DFT results

monoclinic hafnium oxide (P2₁/c), carbon-sulfur pair (C(O)–S(O)), charge -1, spin 1/2, on the O site with 4 Hf at a mean 2.20 Å and the O site with 3 Hf at a mean 2.08 Å, about C1 symmetry, nucleus: Hf with 6 O at 2.09 to 2.21 Å and 1 S at 2.42 Å, 4.55 Å from the atom with the most spin / r2SCAN on HSE06 geometries (remark: this charge is never the stable one; the isotropic part lacks core polarization) / ¹⁷⁷Hf isotropic hyperfine parameter a_iso 71.5 MHz / dipolar ¹⁷⁷Hf hyperfine coupling constant T (A∥ = a_iso + 2T) 5.30 MHz
HfZrO4 (Pc), Pt on Hf's site, polar orthorhombic phase, Hf and Zr in alternate (001) planes, charge -3, spin 1/2, about C1 symmetry, nucleus: Hf with 7 O at 1.99 to 2.29 Å, 3.21 Å from the atom with the most spin / DFT-HSE06 (remark: hardly checked against measurements for such a metal; this charge is never the stable one; the isotropic part lacks core polarization) / ¹⁷⁷Hf isotropic hyperfine parameter a_iso -4.05 MHz / dipolar ¹⁷⁷Hf hyperfine coupling constant T (A∥ = a_iso + 2T) -0.27 MHz